Simulation summary

## C12H22N4O2 (Fdd2)
r²SCAN+rVV10 results
electron density of states mass: 10 m_e
effective density of conduction states at 300 K: 8.1e+20 per cm³
distance to the next conduction band: 0.00 eV
hole mass: 5.8 m_e
hole density of states mass: 9.1 m_e
effective density of valence states at 300 K: 6.9e+20 per cm³

## InMg2Pt2 (C2/c)
r2SCAN meta-GGA results
unscreened plasma energy of free electrons: 4.29 eV
least unscreened plasma energy over polarisations: 3.55 eV
lowest plasmon: 12.01 eV
plasmonic quality −ε1/ε2 at 633 nm: 0.22
sunlight absorbed by an opaque piece: 38 %
daylight through a 10 nm film: 31 %

## B4OsTm (Pbam)
r2SCAN meta-GGA results
formation energy: -0.7 eV per atom

## BMnW (Pnma)
r2SCAN meta-GGA results
nearest neighbours (Mn–B): 2.14 Å
nearest neighbours (W–B): 2.35 Å

## AmO8RbW2 (C2/c)
r²SCAN shifted to the HSE06 gap results
refractive index at 589 nm (nearly perpendicular to the ab plane): 2.00
refractive index at 589 nm (at 6° from a): 2.04
refractive index at 589 nm (along b): 2.07

## CaTiO3 (calcium titanium trioxide) (Cmcm)
r2SCAN meta-GGA results
electron density of states mass: 1.7 m_e
effective density of conduction states at 300 K: 5.6e+19 per cm³
distance to the next conduction band: 0.00 eV
hole mass: 1.8 m_e
hole density of states mass: 3.3 m_e
effective density of valence states at 300 K: 1.5e+20 per cm³

## Ba2Ga2Mg3 (C2/m)
r2SCAN meta-GGA results
states at the Fermi level: 0.46 per eV per atom

## Sr2ZnBi2 (Ibam)
r²SCAN+rVV10 results
sunlight absorbed by an opaque piece: 59 %
daylight through a 10 nm film: 28 %
width of hyperbolic range: 0.00 eV
mean interband ε2 from 800 to 2500 nm: 2.0

## AuMg2Rh (P4/mmm)
r2SCAN meta-GGA results
interband ε2 (0.5 eV): 39
interband ε2 (0.75 eV): 55
interband ε2 (1 eV): 55
interband ε2 (1.25 eV): 34
interband ε2 (1.5 eV): 31
interband ε2 (2 eV): 14

## CaIn2Mg3 (C2/m)
r2SCAN meta-GGA results
formation energy: -0.3 eV per atom

## CaCu2Zn2 (I4/mmm)
r2SCAN meta-GGA results
formation energy: -0.2 eV per atom

## MgPt2SrZr (I-4m2)
r2SCAN meta-GGA results
interband ε2 (3 eV): 12
interband ε2 (5 eV): 8.7

## Ba2C2F3O6Y (Pbcn)
r2SCAN meta-GGA results
electrons per atom (filled shells, O 2p): 4.8
band centre from the valence band top (filled shells, O 2p): -2.81 eV
electrons per atom (filled shells, F 2p): 5.7
band centre from the valence band top (filled shells, F 2p): -2.89 eV

## PbS7Sb4 (P2_1/m)
r²SCAN+rVV10 results
electrons per atom (filled shells, Pb 6s): 1.9
band centre from the valence band top (filled shells, Pb 6s): -6.85 eV
electrons per atom (filled shells, Pb 6p): 1.6
electrons per atom (filled shells, Sb 5s): 1.9
band centre from the valence band top (filled shells, Sb 5s): -8.25 eV
electrons per atom (filled shells, Sb 5p): 2.4

## 2-MnP4 (P-1)
r2SCAN meta-GGA results
electron effective mass: 1.10 electron masses

## AlAuPd4 (C2/m)
r2SCAN meta-GGA results
formation energy: -0.4 eV per atom